Calculated properties

Q: What does optB88-vdW//rev-vdW-DF2 give for NH2NH adsorbed on Rh(100) (remark: the same calculation in rev-vdW-DF2 missed its lab check)?
A: The ΔE_form (ref. NH3(g) and H2(g)) is 0.35 eV.

Q: What does optB88-vdW//rev-vdW-DF2 give for c-CCCHCH2CHCCHCH/Pt(111) (remark: the same calculation in rev-vdW-DF2 missed its lab check)?
A: The ΔE_form (ref. CH4(g) and H2(g)) is 8.69 eV.

Task: estimate the optB88-vdW//rev-vdW-DF2 result for Ni(CH2CHCH2)Cp adsorbed on Al/Ni-terminated NiAl(110) precovered with 12.8 Al per nm² (periodic surface cell of 0.94 square nanometres) (remark: the same calculation in rev-vdW-DF2 missed its lab check on clean surfaces).
Answer: energy of formation relative to gaseous CpNi(C3H5) -2.10 eV

Task: estimate the r²SCAN+rVV10//rev-vdW-DF2 result for the nitrogen adatom on the (0001) face of ruthenium with a pre-existing C5H5 adlayer of 1.9 rings per nm² (periodic surface cell of 1.59 square nanometres) (remark: the same calculation in rev-vdW-DF2 missed its lab check on clean surfaces).
Answer: ΔE_form (ref. NH3(g) and H2(g)) -0.34 eV

Task: estimate the optB88-vdW//rev-vdW-DF2 result for CH3CHI on F-precovered Mo(110) (10.7 F/nm²) (periodic surface cell of 1.12 square nanometres) (remark: the same calculation in rev-vdW-DF2 missed its lab check on clean surfaces; the layer rearranges into a higher form than its reference, and a lower one may exist; an adsorbed state may be short-lived; the layer has a lower arrangement that the search missed).
Answer: ΔE_form with CH4, HI and H2 gases as the energy reference 0.88 eV

Task: estimate the optB88-vdW//rev-vdW-DF2 result for Al(CH3) on Al/Rh-terminated RhAl(110) in the presence of preadsorbed chlorine (4.0 × 10¹⁴ atoms/cm²) (periodic surface cell of 1.01 square nanometres) (remark: the same calculation in rev-vdW-DF2 missed its lab check on clean surfaces).
Answer: E_f [reference phases: Al(s), CH4(g), H2(g)] -1.03 eV and adsorption energy relative to that on the clean surface (positive = destabilized) 0.00 eV

Q: What does rev-vdW-DF2 give for Al(CH3)2 adsorbed on Al-terminated Al3Ta(110) precovered with 5.7 I per nm² (1.4 nm² cell) (remark: this method missed its lab check on clean surfaces; an adsorbed state may be short-lived)?
A: The E_f [reference phases: Al(s), CH4(g), H2(g)] is 0.33 eV.

Q: What does optB88-vdW//rev-vdW-DF2 give for the Hf(NH3)I adsorbate on the Hf/N-terminated HfN(100) facet (remark: the same calculation in rev-vdW-DF2 missed its lab check)?
A: The formation energy w.r.t. Hf(s) + HI(g) + NH3(g) + H2(g) is -2.19 eV.